First-principles data

PBEsol gives diffusion of the pair of substitutional Cu and a vacancy on Al sites along the Σ5 (310)[001] symmetric tilt grain boundary in L12 Al3Sc (remark: not checked against measurements) a defect segregation energy, E_seg, from the Al3Sc bulk to the boundary (negative for attraction) of -1.69 eV.
HSE06 on r2SCAN geometries gives an O atom (bonded to 4 Zn; 2.86 Å from the defect) at interstitial H (charge -1; as a hydroxyl; nearest metals Zn at 2.4 Å, Zn at 2.4 Å, Ga at 2.5 Å, Zn at 2.9 Å and Zn at 3.1 Å) in amorphous GaZnO_x (Ga/Zn = 1/2) (remark: such values missed their lab check; a learned potential made the glass; metals trap two of the electrons, and in HSE06 such forms are almost never as stable as charge +1; includes a lasting rearrangement of the glass) a ¹⁷O NMR quadrupolar coupling parameter C_Q of -1.39 MHz.
binary-encounter-Bethe (BEB) theory on G0W0 levels//ωB97X-D3(BJ) gives gaseous MoOCl2 (name: dichlorooxomolybdenum) (remark: not checked against measurements) a maximum total electron-impact ionization cross section of 12.8 Å² and an E(σ_max) for electron-impact ionization of 74 eV.
PBEsol on HSE06 geometries predicts that a substitutional Sr impurity at the Hf site complexed with a substitutional W impurity at the Hf site in m-HfO2 (charge -1, spin 1/2, about C1 symmetry, nucleus: Hf with 7 O at 2.04 to 2.22 Å, 3.39 Å from the atom with the most spin) has a N↑ − N↓ in the atom's Voronoi cell of 0.009 electrons.
PBEsol predicts that polar orthorhombic (Pca21) Hf0.5Zr0.5O2 with Sc on 12.5% of the cation sites and compensating vacancies on 3.12% of the O sites (clamped to the polar phase's (001) plane at +2% biaxial strain, in its own lowest orientation, one quasi-random Hf14Zr14Sc4O62 cell) (remark: not checked against measurements) has a shortest lattice parameter of the pseudocubic cell of 4.981 Å, an intermediate-length cell edge in the pseudocubic setting of 5.138 Å and a longest pseudocubic lattice parameter of 5.313 Å.
ωB97M-V/C-PCM//B3LYP-D4 gives rupture of the Hf-O bond in Hf(OH)3-OZr(OH)3, a doped or mixed HfO2 cluster model, by HCl (aq) (microsolvated by 3 additional H2O, c(preassociated etchant) = 1 mol/L, entering ligand first adds to the metal center) (remark: this method missed its lab check; includes the metal's uptake of water; the metal may hold too few waters; forms with a further bridge, which can be much lower, were left out) a relative free energy of TS2 at 25 °C (Hf-O cleavage, separated reactants taken as zero) of -125.5 kJ mol⁻¹.
DD-r2SCAN predicts that a Sb substitutional complexed with a C interstitial in Si (μ_tot(q = +1) = 0 μB, μ_tot(q = 0) = 1 μB) has a configuration-coordinate difference ΔQ between the q = +1 and q = 0 equilibrium geometries of 1.96 amu^½ Å and a max. atomic displacement, +1/0 of 0.30 Å.
r2SCAN on HSE06 geometries predicts that a substitutional Mg impurity at the Si site complexed with a substitutional P impurity at the Si site in 4H-SiC (4H polytype, charge +1, spin 1, on the quasi-cubic site of Si and the quasi-cubic site of Si, about C1 symmetry, nucleus: Si with 4 C at 1.85 to 1.89 Å, 3.77 Å from the atom with the most spin) has a N↑ − N↓ in the atom's Voronoi cell of -0.001 electrons.
r2SCAN+rVV10 predicts that Si0.5Ge0.5(100)(2×1) with one H on each dimer atom and 3.3 HF per nm² adsorbed onto it (A = 1.23 nm² per surface cell) (remark: a rebuilt layer, which a real surface needn't reach; from a provisional projection; one random arrangement of the alloy) has a mean H-Si ICOHP for added H bonded to 1 Si of -6.09 eV and a mean H-Si bond order (ICOBI) for added H bonded to 1 Si of 0.91.
r²SCAN predicts that Ge on Ta's site in amorphous Ir45Ta55 (mean over sites) (remark: not checked against measurements; a learned potential made the glass; some hops end in hardly any well; only 2 sites gave a value; sites were chosen for an easy hop of the host's atom) has a hopping barrier to a neighbouring vacant Ta site of 0.31 eV.
HSE06 gives a substitutional Ga impurity at the Ti site complexed with an O vacancy in rutile TiO2 (P4_2/mnm, no. 136) (charge +2, spin 1/2, about C1 symmetry, nucleus: Ti with 6 O at 1.87 to 2.14 Å, 2.14 Å from the atom with the most spin) a principal titanium-47 hyperfine parameter closest to zero of 2.65 MHz, a ⁴⁷Ti hyperfine matrix eigenvalue with the second-largest absolute value of 3.02 MHz, a largest-magnitude principal value of the ⁴⁷Ti hyperfine tensor of 3.21 MHz and a core-polarization (CP) term of the ⁴⁷Ti contact hyperfine interaction of -0.97 MHz.
ωB97M-V//ωB97X-D3(BJ) predicts that gaseous FeH2 (name: iron dihydride) has an adiabatic electron affinity (AEA) of 1.08 eV.
HSE06 gives an N dangling bond (backed by two Si and one Ga) with added H near the interface of Si3N4 on the polar faces of GaN (1.1 Å into the amorphous Si3N4 from interface 1, the Ga face, (0001), of GaN against Si3N4) (remark: one site in one model; a lower structure may be missing; a form with H as a separate proton is probably lower; not checked against measurements) a H binding energy (positive if bound) relative to interstitial H 1.8 Å into amorphous Si3N4, Fermi level at the VBM of GaN of -2.83 eV.
r²SCAN gives an added Rh atom in a-GeS2 (q = -1, EF = Eg/2 above the VBM, average of the lowest-energy sites of all cells) (remark: not checked against measurements; a learned potential made the glass; the guest binds to a flaw of the glass in some cells) a solution energy referenced to bulk Rh of -0.36 eV and a solution energy referenced to the isolated Rh atom of -5.77 eV.
r²SCAN predicts that an As vacancy close to the interface between Al2O3 and the As-terminated GaAs(001) surface (6.5 Å into the GaAs from interface 1, the upper As-terminated (001) face of GaAs against Al2O3, at a site bonded to 4 Ga) (remark: one site in one model; the defect moves or rebonds away from this site; not converged with the cell's size; the same calculation in HSE06 missed its lab check) has an effective correlation energy U (negative for negative-U behavior), charge state -1 of 0.25 eV and an effective correlation energy U (negative for negative-U behavior), charge state -2 of -0.30 eV.
PBEsol predicts that the band of the O-H stretch of hydrogen-bonded OH bonded to Si (one mode per cell) at the reacting site before the step O-H* + O-HfI3* → (O)2HfI2* + HI (earlier: HfI4 binds at O-H and loses I as HI) on a-SiO2 surface at a coverage of 4.1 OH/nm² (A_cell = 1.5 nm²) (remark: not checked against measurements; one small patch, and a learned potential made the glass) has an infrared intensity per cell for polarization perpendicular to the surface of 47 km/mol.
r2SCAN+rVV10 predicts that a neutral Bi atom on Si's site in clean Si(001)-2×1 whose outermost atomic layer is Ge (lateral cell area of 2.36 nm²) (remark: the reference's carrier lies at the surface, so it depends on that one's depth) has a mean Bi–host bond length d_avg at a site in the second atomic layer of 2.72 Å, an average Bi bond length to host neighbours, layer 3 (between dimer rows) of 2.66 Å, a mean Bi–host bond length at a layer-3 site under a dimer row of 2.85 Å, an average Bi bond length to host neighbours, layer 4 (between dimer rows) of 2.65 Å, a mean host–Bi bond length for substitutional Bi in the fourth atomic layer under a dimer row of 2.63 Å and an average Bi–host bond length for Bi in the sixth atomic layer of 2.62 Å.
r2SCAN+rVV10 gives SiF4 on an otherwise clean Pd(111) surface (molecular adsorbate, areal density 0.95 nm⁻²) a net Bader charge of the adsorbate of -0.05 e and a ΔWF on adsorption of -0.15 eV.
PBEsol predicts that rock-salt MgO:Sc with 2 Sc_Mg and 1 Mg vacancy in 16 formula units (lowest arrangement found, stress-free, space group Fmm2, pseudocubic axes a ≤ b ≤ c, single domain at 0 K and fixed strain) (remark: the same calculation in r2SCAN+rVV10 missed its lab check; r2SCAN+rVV10 misses the rise in permittivity seen in real (Be,Mg)O films) has an average total (electronic + ionic) dielectric constant of 12.0, a zero-frequency relative permittivity along a of 11.8, a static dielectric tensor component εbb of 11.8 and a zero-frequency relative permittivity for E ∥ c of 12.5.
HSE06 gives Li on Al's site next to Si on Al's site in wurtzite AlN (P63mc) (charge 0, spin 1/2, about C1 symmetry, nucleus: Li with 4 N at 1.93 to 2.36 Å, part of the defect, 2.36 Å from the atom with the most spin) an A(⁷Li) principal value (smallest in magnitude) of -2.00 MHz, an intermediate-magnitude principal value of the ⁷Li hyperfine tensor of -9.80 MHz and a ⁷Li A-tensor eigenvalue with the largest absolute value of -10.1 MHz.
HSE06 on r2SCAN geometries predicts that a Ga atom (bonded to 4 O; 3.35 Å from the defect) at an O vacancy holding one H (charge -1; as H on metal; the missing O was bonded to 3 Ga; nearest metals Ga at 1.5 Å, Ga at 1.8 Å, Ga at 2.2 Å, Ga at 3.3 Å and Ga at 3.4 Å) in amorphous Ga2O3 (remark: such values missed their lab check; a learned potential made the glass; metals trap two of the electrons) has a ⁷¹Ga quadrupolar coupling constant C_Q of -21.3 MHz.
r2SCAN+rVV10 gives Gd-substituted m-phase Hf0.25Zr0.75O2 (P21/c) with a Gd cation fraction of 6.25% and a compensating O-vacancy fraction of 1.56% (stress-free, Zr23Hf7Gd2O63 SQS supercell, one configuration) a density (ρ) of 6.835 g/cm³ and an effective phonon frequency of the polar modes of 343 cm⁻¹.
DD-PBE0 on HSE06 geometries predicts that Ca on Ga's site next to In on Ga's site in wurtzite GaN (P63mc) (charge +1, spin 1, about Cs symmetry, nucleus: N with 4 Ga at 1.93 to 1.95 Å, 2.89 Å from the atom with the most spin, mean of 2 alike) has an a_iso(¹⁴N) of 1.64 MHz, a dipolar hyperfine coupling T of ¹⁴N (A∥ = A_iso + 2T) of 2.01 MHz, an e²Qq/h (¹⁴N) of 0.37 MHz and a N↑ − N↓ in the atom's Voronoi cell of 0.072 electrons.
transition-state theory on HSE06-D3(BJ)//r2SCAN+rVV10 with a ωB97M-V cluster correction gives the etch step (*Ge)2(*GeH)Ge(SH) + HBr(g) → (*Ge)2(*GeH)GeBr + H2S(g) (HBr replacing SH) on Ge(100)-(2×1), with one SH and one H on each dimer, and every SH on the same side of the row (at the Ge that starts bonded to S at 2.27, Ge at 2.45, Ge at 2.46 and Ge at 2.51 Å, whose 2.27 Å bond breaks, 1.28 nm² cell) (remark: r2SCAN+rVV10 missed its lab check on barriers) a common logarithm of the rate in s⁻¹ per empty site for crossing the barrier from the gas at 1 Torr and 25 °C of -5.2, a common logarithm of the rate in s⁻¹ per empty site for crossing the barrier from the gas at 1 Torr and 250 °C of -2.1, a common logarithm of the rate in s⁻¹ per empty site for crossing the barrier from the gas at 1 Torr and 600 °C of -0.3, a log10 k (k in s⁻¹, reaction from the adsorbed state, 25 °C) of 0.3, a log10 k (k in s⁻¹, reaction from the adsorbed state, 250 °C) of 5.5 and a log10 k (k in s⁻¹, reaction from the adsorbed state, 600 °C) of 8.2.
LAK on r2SCAN geometries gives a Ga atom (bonded to 4 O at 1.80 to 1.85 Å) in non-crystalline In–Ga–Zn oxide with [In]:[Ga]:[Zn] = 5:1:6 (pristine structure from quench run 7) (remark: such values missed their lab check; a learned potential made the glass) a ⁷¹Ga quadrupolar coupling constant C_Q of -8.7 MHz.
HSE06 on r2SCAN+rVV10 geometries gives NaCl-type AlN with 25% Mg and 25% Sn substitution on the cation sublattice (stress-free, Al24Mg12Sn12N48 SQS supercell, one configuration) (remark: this method missed its lab check) a calculated energy gap (counting any defect levels) of 3.91 eV.
r²SCAN gives diffusion of the pair of substitutional Si and a vacancy on Ni sites along the coincidence interface of NiAl(110) with Si-terminated 3C-SiC(111) (10:14 supercell match, relative rotation 10.9°, with the strain (1.4% and -0.6%) applied to SiC) (remark: this method missed its lab check; an idealized interface; the defect's lowest form includes an antisite, and might come apart) a defect segregation energy, E_seg, from the NiAl bulk to the boundary (negative for attraction) of -1.14 eV.
r2SCAN with half a core hole predicts that an O atom (of a hydroxyl; neighbours In at 2.09 Å (which has 5 O), In at 2.16 Å (6 O); H at 0.986 Å; 0.99 Å from the defect) at interstitial H (charge +1; as a hydroxyl; nearest metals Ga at 2.4 Å, In at 2.5 Å, In at 2.5 Å, Zn at 2.7 Å and Ga at 2.9 Å) in amorphous In-Ga-Zn oxide (In:Ga:Zn = 1:3:2) (1 eV broadening, energy scale calibrated to ZnO's measured peak) (remark: not checked against measurements; a learned potential made the glass) has an absolute height of the 1st of 3 peaks in the oxygen K-edge absorption spectrum of 0.65 Mb, an absolute height of the 2nd of 3 peaks in the oxygen K-edge absorption spectrum of 1.57 Mb and an O K-edge XANES intensity at the top of peak 3 of 3 (as a cross section) of 0.57 Mb.
binary-encounter-Bethe (BEB) theory on G0W0 levels//ωB97X-D3(BJ) predicts that gaseous ZnH(NEt2) (name: (diethylamido)hydridozinc) (remark: not checked against measurements) has a Maxwell-averaged electron ionisation rate coefficient ⟨σv⟩ at Te = 2 eV of 6e-16 m³/s, a Maxwell-averaged electron ionisation rate coefficient ⟨σv⟩ at Te = 3 eV of 4e-15 m³/s, a Maxwell-averaged electron ionisation rate coefficient ⟨σv⟩ at Te = 5 eV of 2.4e-14 m³/s and a Maxwell-averaged electron ionisation rate coefficient ⟨σv⟩ at Te = 10 eV of 1.2e-13 m³/s.
DD-PBE0 on HSE06 geometries predicts that a substitutional C impurity at the O site complexed with a substitutional Zn impurity at the Al site in α-Al2O3 (R-3c, no. 167) (charge 0, spin 1/2, about C1 symmetry, nucleus: Al with 6 O at 1.83 to 1.98 Å, 2.89 Å from the atom with the most spin) (remark: this charge is never the stable one; the isotropic part lacks core polarization) has an a_iso(²⁷Al) of 18.8 MHz and a ²⁷Al anisotropic hyperfine constant b (A∥ = a + 2b) of 1.64 MHz.
RPBE//rev-vdW-DF2 gives the reaction Co(acac)3* → Co(acac)2* + acac* on Co/Si-terminated CoSi2(110) (acac: acetylacetonate) (remark: this method puts whole depositions too far uphill) a ΔrE for separately adsorbed species of -1.95 eV.
r2SCAN+rVV10//rev-vdW-DF2 predicts that CH3 adsorbed on Al-terminated Al3Ti(110) precovered with 10.7 C per nm² (1.4 nm² cell) (remark: the same calculation in rev-vdW-DF2 missed its lab check on clean surfaces; the surface itself rearranges; the layer rearranges into a lower form than its reference; the layer has a lower arrangement that the search missed; may include a further rebuilding of the surface) has an E_ads (negative if bound) of -2.93 eV and a ΔE_ads relative to the clean surface (positive = weaker adsorption) of -1.18 eV.